Simulation summary

HSE06 on r2SCAN geometries gives Cr on Si's site at the Si core of the Frank partial of vacancy type in SiC (P63mc) (4H polytype, Burgers vector 1/4[0001], line along ⟨11-20⟩, fault plane (0001), lowest core structure found, one defect per 12.3 Å of line) (remark: the same calculation in r2SCAN missed its lab check in Si) a segregation energy to the dislocation with EF at VBM + 0.59 eV, sign chosen so that positive means attraction of 1.19 eV and a segregation energy to the dislocation with EF at VBM + 2.27 eV, sign chosen so that positive means attraction of 2.04 eV.